First-principles data

rhombohedral Ta6Zn7 in No. 166 | HSE06 hybrid DFT | N(E) within ~0.4 eV of EF: 0.367 states/eV per atom
trigonal As6Cu6HfZr2 in No. 162 | r2SCAN meta-GGA | N(E) within ~0.4 eV of EF: 0.177 states/eV per atom | Cu2HfAs2–Cu2ZrAs2 mixing energy (P-3m1 endmembers as reference): 0.552 meV atom⁻¹
hexagonal BaCo2Ga9 in No. 191, neutral V_Ga defect (10-fold site), 24-atom supercell | r2SCAN+SOC | N(E) within ~0.4 eV of EF: 0.329 states/eV per atom
cubic WZn6 in No. 225 | HISS (remark: doubtful) | N(E) within ~0.4 eV of EF: 0.361 states/eV per atom